Calculations on Cu at the Σ11 (113)[1-10] symmetric tilt grain boundary in fcc Ir (one solute atom per 0.86 nm²) with DFT (PBEsol) (remark: the same calculation in r2SCAN missed its lab check) yield a segregation energy at the preferred site with respect to the substitutional position in bulk Ir (negative = exothermic) of -0.23 eV.
Calculations on O on N's site next to a vacancy of N in wurtzite AlN (P63mc) (charge -1, spin 1/2, about Cs symmetry, nucleus: Al with 3 N at 1.92 to 1.93 Å and 1 Al at 2.61 Å, 2.61 Å from the atom with the most spin) with DD-PBE0 on HSE06 geometries yield a quadrupole coupling constant C_Q(²⁷Al) of -7.24 MHz and a Voronoi atomic spin population ρ of 0.037 electrons.
With r²SCAN+rVV10, we obtain for tricarbonyl(1,3-cyclohexadiene)ruthenium adsorbed on hydroxylated monoclinic HfO2(-111), with 2.3 terminal OH and 2.3 bridging OH per nm² (coverage 0.76 per nm², intact) a Q_Bader(adsorbate), net of 0.00 e and a vacuum-level change caused by the adsorbate of -0.66 eV.
Calculations on substitutional tungsten on an iridium site in a-Ir45Ta55 (mean over sites) with RPBE on r²SCAN geometries (remark: the same calculation in r2SCAN missed its lab check; a learned potential made the glass; only 2 sites gave a value; sites were chosen for an easy hop of the host's atom) yield a Q − Q_self for the vacancy hop, with Ir as the self-diffusing atom (barrier difference less binding) of 0.10 eV.